{"formula": "a Si dangling bond (backed by two Si and one O) with added O near the interface of HfSiO4 on Si(001)", "case": "0.6 Å into the Si from interface 2, the lower (001) face of Si against HfSiO4", "xc": "HISS", "remark": "one site in one model; shallow levels aren't counted; a lower structure may be missing; the passivant also bonds to other atoms; includes a wider rearrangement of the stack", "charge state stable for all Fermi levels in the Si band gap [e]": -1}